{"compound": "bare monoclinic ZrO2(-111)", "system": "surface Zr atom (bonded to 6 O, and to Cl of the adsorbate; 1.4 Å below the adsorbate-free surface's top heavy atom; one of 2 alike) beside reacted AlCl3 (split into AlCl2 (on O and Zr) and Cl (on Zr)), coverage 0.75 per nm²", "method": "r2SCAN ΔSCF on r2SCAN+rVV10 geometries", "remark": "its lab check passed, but had no case like this; its calibration, in a metal, may not carry over; other products may be lower; less sure for a transition metal in a compound", "Zr 3d5/2 core-level binding energy (CLBE, from the surface's pre-adsorption vacuum level, aligned to one measured peak) [eV]": 186.74}